{"formula": "β-silicon nitride", "sg": "P6₃/m", "case": "Hᵢ-Si_N complex, at the N site with 3 Si neighbors (average distance 1.74 Å), spin moment 0 μB in the +2 charge state and 1 μB in the +1 charge state, with the +2 charge state in a metastable structure", "xc": "r2SCAN", "remark": "one charge is never the lowest (negative U); the pair isn't bound at some charges", "mass-weighted displacement ΔQ between the charge states (+2/+1) [amu^½ Å]": 2.81, "largest displacement of an atom between the charge states (+2/+1) [Å]": 0.35}
{"formula": "near-interfacial V_O in an amorphous La₂O₃/HfO₂ bilayer, both layers amorphous", "case": "mixed Hf/La coordination (3 Hf, 1 La), 1.2 Å inside a-HfO₂ from interface 2", "xc": "HSE06", "remark": "one site in one model; the glass itself may hold the carrier; a lower structure may be missing; this method missed its lab check; includes rebonding", "mass-weighted displacement ΔQ between the charge states (+2/0) [amu^½ Å]": 22.4}
{"formula": "aluminum arsenide", "case": "Hᵢ, μ_tot(q = +1) = 0 μB, μ_tot(q = 0) = 1 μB", "xc": "DD-r²SCAN", "remark": "one charge is never the lowest (negative U)", "mass-weighted displacement ΔQ between the charge states (+1/0) [amu^½ Å]": 5.05, "largest displacement of an atom between the charge states (+1/0) [Å]": 1.72}
{"formula": "IGZO", "sg": "P2/m", "case": "Fᵢ-Sn_Ga complex, cation-ordered structure, total magnetic moment 1 μB for q = +1 and 0 μB for q = 0", "xc": "HISS", "mass-weighted displacement ΔQ between the charge states (+1/0) [amu^½ Å]": 5.17, "largest displacement of an atom between the charge states (+1/0) [Å]": 0.61}
{"formula": "rutile titanium dioxide", "case": "V_Ti, total magnetic moment 0 μB for q = -2 and 1 μB for q = -3, metastable configuration at q = -3", "xc": "r2SCAN", "remark": "one charge is never the lowest (negative U); one charge would lose its carrier to a band; depends on the cell's size", "mass-weighted displacement ΔQ between the charge states (-2/-3) [amu^½ Å]": 0.62, "largest displacement of an atom between the charge states (-2/-3) [Å]": 0.03}
{"formula": "tetragonal strontium titanate", "sg": "I4/mcm", "case": "Pd_Ti, μ_tot(q = 0) = 0 μB, μ_tot(q = -1) = 1 μB", "xc": "HISS", "remark": "depends on the cell's size; may include a distortion of the host itself", "mass-weighted displacement ΔQ between the charge states (0/-1) [amu^½ Å]": 3.31, "largest displacement of an atom between the charge states (0/-1) [Å]": 0.22}
{"formula": "zinc-blende GaAs", "sg": "F-43m", "case": "interstitial Mo, net spin 1 μB at charge +1 and 0 μB at charge 0", "xc": "HISS", "mass-weighted displacement ΔQ between the charge states (+1/0) [amu^½ Å]": 2.40, "largest displacement of an atom between the charge states (+1/0) [Å]": 0.14}
{"formula": "wurtzite ZnO", "sg": "P63mc", "case": "C on O's site, net spin 0 μB at charge +6 and 1 μB at charge +5, in a metastable form at charge +6", "xc": "r2SCAN", "remark": "one charge is never the lowest (negative U); an unsure charge correction; one charge would lose its carrier to a band", "mass-weighted displacement ΔQ between the charge states (+6/+5) [amu^½ Å]": 10.72, "largest displacement of an atom between the charge states (+6/+5) [Å]": 0.90}